Calculated properties

monoclinic HfO$_2$ (P2$_1$/c), W$_\text{Hf}$–Sc$_\text{Hf}$ center, charge -1, spin 1, about C1 symmetry, nucleus: O with 2 Hf at 2.04 to 2.10 Å and 1 W at 2.06 Å, 2.06 Å from the atom with the most spin by PBEsol on HSE06 geometries → isotropic hyperfine parameter a for ¹⁷O 3.02 MHz, A$_{dip}$(¹⁷O) (A∥ = A$_{iso}$ + 2A_dip) -2.81 MHz, ¹⁷O quadrupole coupling constant -2.68 MHz, net unpaired spin inside the atomic Voronoi polyhedron 0.092 electrons
sapphire (Al$_2$O$_3$), Zr$_\text{Al}$–N$_\text{O}$ center, charge +1, spin 1/2, about C1 symmetry, nucleus: O with 3 Al at 1.85 to 2.01 Å and 1 Zr at 1.97 Å, 4.07 Å from the atom with the most spin by PBEsol on HSE06 geometries → isotropic hyperfine parameter a for ¹⁷O -3.96 MHz, A$_{dip}$(¹⁷O) (A∥ = A$_{iso}$ + 2A_dip) -4.44 MHz, ¹⁷O quadrupole coupling constant 2.23 MHz, net unpaired spin inside the atomic Voronoi polyhedron 0.025 electrons